Calculations on Ru$_{5}$Ni$_{3}$ in Im$\bar{3}$m with DFT-PBEsol yield an energy of formation of 0.4 eV per atom. Calculations on Sr$_{2}$Pb$_{4}$O$_{4}$BrCl$_{3}$ in P1 (-2% biaxial strain in the (001) plane) with DFT-HSE06 yield a calculated smallest direct gap of 3.321 eV. With DFT-r2SCAN, we obtain for PbZnSn2SeS3 in Cm (remark: doubtful: it includes the strain energy of another functional's geometry) an energy of formation of -0.5 eV per atom. Calculations on Ti$_{3}$Mo$_{4}$ in I4/mmm with optPBE-vdW yield a volume of 16 Å³ per atom. Calculations on MgHgZn8Se6Te4 in C2 with DFT-HSE06 yield a calculated smallest direct gap of 1.703 eV. Calculations on Rh$_{2}$Pt$_{4}$In$_{7}$Sn in Pm with DFT-r2SCAN yield a lattice constant a of 7.211 Å, a lattice constant b of 4.185 Å, a lattice constant c of 9.957 Å, a density of 10.87 g/cm³, a mean distance to the nearest neighbour of 2.696 Å and a β of the conventional cell of 104.0 °. With DFT-PBEsol, we obtain for Li$_{4}$CdP$_{2}$ in R$\bar{3}$m a hole mass (harmonic mean over directions) of 0.625 m_e. With DFT-PBEsol, we obtain for Cu$_{3}$AgZn$_{2}$Si$_{2}$Se$_{8}$ in C2 a calculated band gap of 0.3 eV.